Calculated properties

Crystal	Space group	Case	Theory	Remark	Result
RuNdCa2O6	Fm-3m, No. 225	lattice fixed to that of Ba2NdRuO6	DFT (PBEsol)	doubtful	⟨dNN⟩ 2.184 Å; ⟨d⟩ from the Ca site to its 12 NNs 2.946 Å
Ni3Ru2	Immm, No. 71	-	BEEF-vdW	-	theoretical energy gap 0.0 eV
CaPb2NSb	P4/mmm, No. 123	-	SCAN	-	atomic volume 24 Å³ per atom
HfZrOsCo	F-43m	-	MACE-MPA-0 (machine-learned potential)	-	atomic volume 17 Å³ per atom